hexagonal Ag2V3S6Te(10-10) (space group #189), 4.7 Å film / DFT-LDA / work function: 5.23 eV
Mo5Ag (space group P2/m), (100) surface, 5.3 Å film / r2SCAN meta-GGA / work function: 4.11 eV
hexagonal MgTi4InN2(11-20) (space group #187), 7.6 Å film / r2SCAN+D3(BJ)-ATM / work function: 3.47 eV
trigonal V2W(10-10) (space group #164), 14.7 Å film / HSEsol / work function: 3.96 eV
TiVSn2S8 (space group P2/m), sheet, 1 layer / r2SCAN meta-GGA (remark: doubtful: the cells may differ in a second way, such as a distortion that only some of them made, so their differences needn't come from the stated change) / work function: 6.38 eV
tetragonal Hf5MoRu4(101) (space group #123), 12.6 Å film / r2SCAN+SOC / work function: 3.71 eV
monoclinic YRuO4(001) (space group #14), 7.2 Å film / GGA-PBEsol / work function: 4.60 eV
SrCa4Ag2 (space group P21/m), (100) surface, 7.7 Å film / DFT-LDA / work function: 3.17 eV
tetragonal HfZrCN(100) (space group #119), 11.5 Å film / MS1 (remark: doubtful) / work function: 2.65 eV
orthorhombic YCuMnTe3 (space group #63), freestanding sheet, 1 layer / DFT-LDA (remark: doubtful) / work function: 4.67 eV
tetragonal CoCu3Al4(110) (space group #123), 8.2 Å film / WC / work function: 4.57 eV
orthorhombic MoRu6Al5(001) (space group #71), 12.7 Å film / vdW-DF3-opt2 / work function: 4.92 eV
tetragonal ordered In0.8Ga0.2As(100) (space group #82), 4.7 Å film / WC (remark: doubtful) / work function: 4.17 eV
Pt3In (space group P63/mmc), (0001) surface, 4.6 Å film / GGA-PBEsol / work function: 5.08 eV
trigonal Y2ZrRh3(10-10) (space group #164), 12.2 Å film / HSE06 hybrid DFT / work function: 2.85 eV
hexagonal Ti3Ni3Ge2Si(10-10) (space group #189), 5.3 Å film / r2SCAN meta-GGA / work function: 3.73 eV
tetragonal AuAg5(110) (space group #123), 8.1 Å film / HSE06 hybrid DFT / work function: 4.11 eV
U2O2Te (space group I4/mmm), (101) surface, 3.7 Å film / GGA-PBEsol (remark: doubtful) / work function: 2.48 eV
triclinic PdAg2GaF6(110) (space group #2), 9.7 Å film / HSE12s (remark: doubtful: the cells may differ in a second way, such as a distortion that only some of them made, so their differences needn't come from the stated change) / work function: 6.25 eV
tetragonal La3Ag2Zn(110) (space group #123), 5.3 Å film / GGA-PBEsol / work function: 2.73 eV
Ti3IrCo2 (space group P-3m1), (10-10) surface, 11.0 Å film / GGA-PBEsol / work function: 4.03 eV
orthorhombic YRuSn2(001) (space group #63), 14.7 Å film / r2SCAN meta-GGA / work function: 4.10 eV
rock-salt GaTe(110), 6.1 Å film / r2SCAN meta-GGA (remark: doubtful) / work function: 4.73 eV
hexagonal ZrRhAs(10-10) (space group #189), 5.7 Å film / r2SCAN meta-GGA (remark: doubtful: the cells may differ in a second way, such as a distortion that only some of them made, so their differences needn't come from the stated change) / work function: 3.65 eV